Simulation summary

Crystal  Case  Theory  Remark  Change in ideal tensile strength relative to the clean grain boundary [%]
Ru in place of Cu at a Σ5 symmetric tilt grain boundary in FCC Cu (boundary plane (210), tilt axis [001])  1 Ru per 0.14 nm² of GB, tension ⊥ GB, 0 K, fixed lateral cell, 30-site bicrystal, min. lateral size 3.6 Å, GB–GB distance 12 Å  r²SCAN  not checked against measurements  16.2